Computed values

| compound | symmetry | system | method | mean outward shift of the defect site's first shell of neighbours [Å] | largest shift of a host atom [Å] |
|---|---|---|---|---|---|
| 1T-HfS2 | P-3m1 | neutral sulfur vacancy, supercell of 27 atoms | PBE+D3(BJ) | 0.311 | 0.312 |